At the r2SCAN+rVV10 shifted to the HSE06 gap level, C13H16O3 (#4) shows an index of refraction at 40° to the a-axis for a wavelength of 589 nm of 1.64, a RI at 589 nm (along b) of 1.70 and a 589 nm refractive index for polarization 33° off the c-axis of 1.76.
At the r2SCAN+rVV10 shifted to the HSE06 gap level, Ta2K3AsSe11 (#9) shows a RI at 589 nm (along b) of 2.94, a 589 nm refractive index for polarization 50° off the c-axis of 3.13 and an index of refraction at 39° to the a-axis for a wavelength of 589 nm of 3.93.
According to r2SCAN shifted to the HSE06 gap, rubidium dimolybdate (Rb2Mo2O7) (#2) has an index of refraction at 39° to the a-axis for a wavelength of 589 nm of 1.86, a refractive index for 589 nm light polarised at an angle of 21° to the b-axis of 1.96 and an index of refraction at 54° to the a-axis for a wavelength of 589 nm of 1.97.
At the r2SCAN shifted to the HSE06 gap level, Y6MgSi2Se14 (P3) shows an ordinary index n_o at 589 nm (E ⊥ c) of 2.89 and a n_c(589 nm) of 2.92.
At the r2SCAN+rVV10 shifted to the HSE06 gap level, C6H14O9 (#15) shows a RI at 589 nm (along b) of 1.57, a n_c(589 nm) of 1.59 and an index of refraction for a-polarized light (589 nm) of 1.62.
At the r2SCAN+U shifted to the HSE06 gap level, BaMnB2O6 (#148) shows an ordinary index n_o at 589 nm (E ⊥ c) of 2.17 and a n_c(589 nm) of 1.93.
At the r2SCAN shifted to the HSE06 gap level, Tl2Rb2PoO6 (#12) shows a refractive index along c* at a wavelength of 589 nm of 2.03, an index of refraction for a-polarized light (589 nm) of 2.32 and a RI at 589 nm (along b) of 2.35.
According to r2SCAN+rVV10 shifted to the HSE06 gap, barium silver hafnium sulfide (BaAg2HfS4) (#23) has an index of refraction for a-polarized light (589 nm) of 2.65, a RI at 589 nm (along b) of 2.75 and a n_c(589 nm) of 2.72.